DFT results

crystal, symmetry, functional, result
Ca2Cu3AgSb4, #115, r²SCAN, shortest Cu–Sb bond length 2.51 angstrom; shortest Ag–Sb bond length 2.75 angstrom; shortest Ca–Sb bond length 3.34 angstrom
Ba7SrTi8O24, #107, HSE, computed fundamental gap including spin–orbit effects 3.32 eV
InSbCl6, #143, r²SCAN+rVV10, indium 5s occupation number per atom 0.8; In 5s-band center vs. VBM (occupied states) -7.07 eV; indium 5p occupation number per atom 1.4; antimony 5s occupation number per atom 2.0; Sb 5s-band center vs. VBM (occupied states) -7.07 eV; antimony 5p occupation number per atom 1.9
Y6CdSi2S14, P3, r²SCAN, avg. Bader charge (Y) 2.06 e; avg. Bader charge (Cd) 0.91 e; avg. Bader charge (Si) 2.71 e; avg. Bader charge (S) -1.34 e